Calculated properties

## Ga3AlN4 in C2/m, (010) surface, 7.5 Å film
HSE06 results
remark: doubtful: the step to a band edge, which was taken from another method's bands, may not hold here
conduction band minimum below the vacuum level: 4.6 eV

## wurtzite InP in P63mc, (11-20) surface, 4.2 Å film
r2SCAN results
conduction band minimum below the vacuum level: 3.5 eV
experiment: InP (cubic, F-43m): electron affinity 4.38 eV

## zinc-blende CdTe in F-43m, (110) slab, 7.0 Å film
PBE results
conduction band minimum below the vacuum level: 3.8 eV
experiment: CdTe (cubic, F-43m): electron affinity 4.28 eV

## GeSb2SeTe3 in Cm, sheet, 1 layer
LDA results
remark: doubtful
conduction band minimum below the vacuum level: 4.5 eV

## GeTiO4 in P-421m, (100) slab, 4.6 Å film
r2SCAN results
conduction band minimum below the vacuum level: 5.0 eV

## CdZnO2 in Pmc21, (010) surface, 6.1 Å film
PBE results
conduction band minimum below the vacuum level: 4.9 eV

## Ga2AlAs3 in P3m1, (11-20) slab, 8.1 Å film
HSE06 results
conduction band minimum below the vacuum level: 3.8 eV

## ScInAl2O6 in P-3m1, (10-10) slab, 11.2 Å film
LDA results
conduction band minimum below the vacuum level: 4.3 eV

## Si3GeSn2 in Imm2, (100) slab, 8.2 Å film, hydrogen-capped
HSE06@PBE results
conduction band minimum below the vacuum level: 3.3 eV

## GeSiO4 in P21, (001) surface, 14.1 Å film
PW91 results
conduction band minimum below the vacuum level: 5.3 eV

## Hg3ZnSe2Te2 in Cm, (010) slab, 6.6 Å film
r2SCAN+rVV10 results
conduction band minimum below the vacuum level: 4.2 eV

## CdI2-type HfSe2, sheet, 2 layers
LDA results
conduction band minimum below the vacuum level: 5.2 eV

## BeCd2SSe2 in Imm2, (010) slab, 18.4 Å film
PBE results
conduction band minimum below the vacuum level: 4.2 eV

## anatase-type SnO2 in I41/amd, (001) slab, 10.4 Å film
HSE06 results
remark: doubtful: the step to a band edge, which was taken from another method's bands, may not hold here
conduction band minimum below the vacuum level: 6.4 eV
experiment: SnO2 (P42/mnm): electron affinity 4.5 eV

## TiO, (11-20) film, about 8 Å thick, with Si for the outermost Ti
PBEsol results
conduction band minimum below the vacuum level: 3.8 eV

## Ga2AlAs2Sb in Imm2, (010) slab, 6.2 Å film
LAK results
conduction band minimum below the vacuum level: 4.7 eV

## CdSnCl4, sheet
PBEsol results
conduction band minimum below the vacuum level: 3.9 eV

## LiCuS in P63/mmc, (11-20) surface, 7.8 Å film
revPBE+D3(BJ) results
conduction band minimum below the vacuum level: 3.0 eV

## CuPt-type InGaP2, (11-20) slab, 4.1 Å film
PBEsol results
conduction band minimum below the vacuum level: 3.6 eV

## WMoTe4 in Cm, sheet, 3 layers
PBE+D3(BJ) results
remark: doubtful
conduction band minimum below the vacuum level: 3.8 eV

## Hf2TiS6 in C2/m, sheet, 2 layers
PBE+D3(BJ) results
conduction band minimum below the vacuum level: 5.6 eV

## K2MgMnF6 in C2/m, (110) slab, 12.4 Å film
HSE03 results
conduction band minimum below the vacuum level: 0.9 eV

## In3AlGa2N6 in P31m, (10-10) slab, 10.1 Å film
PBE results
conduction band minimum below the vacuum level: 4.6 eV

## HfTiO4 in P21, (100) surface, 4.9 Å film
PBEsol results
conduction band minimum below the vacuum level: 4.6 eV